Calculated properties

As measured, Y2Fe14B (P42/mnm) has an ordered moment of 2.15 μB (for Fe, 4e site, neutron diffraction). r2SCAN+D3 gives Y2Fe14B in P42/mnm a spin moment of yttrium of 0.38 μ_B, a spin moment of iron of 2.95 μ_B and a spin moment of boron of 0.24 μ_B.